Crystal	System	Functional	Remark	Result
clean copper (111) surface	bis(ethylcyclopentadienyl)ruthenium adsorbed on a full inhibitor layer of 1,2,4-triazole (bound by triazole → C2H2N3* + ½ H2; 5.4 per nm²), lateral cell area: 1.48 nm²	transition-state theory on optB88-vdW//r2SCAN+rVV10	not checked against measurements; with estimated vibrations	Arrhenius E_a for molecular desorption at 250 °C 0.97 eV; log10 of the molecular desorption rate constant in s⁻¹ at 150 °C 6.6; log10 of the molecular desorption rate constant in s⁻¹ at 250 °C 8.9; log10 of the molecular desorption rate constant in s⁻¹ at 350 °C 10.4
bare TiC(100)	bis(ethylcyclopentadienyl)ruthenium adsorbed on a full inhibitor layer of butanethiol (bound by BuSH → C4H9S* + H*; 2.5 per nm²), less one molecule per cell,, 1.21 nm² cell	rev-vdW-DF2//r2SCAN+rVV10	not checked against measurements	energy of molecular adsorption, with negative values meaning bound -1.08 eV